{"formula": "UAu2", "sg": "P6/mmm", "case": "(10-10) surface, 12.4 Å film", "xc": "rVV10", "remark": "not the ground state", "magnetic moment [μB/atom]": 1.02}
{"formula": "U2Ir2Sn", "sg": "P4/mbm", "case": "(100) surface, 7.6 Å film", "xc": "r2SCAN", "magnetic moment [μB/atom]": 0.82}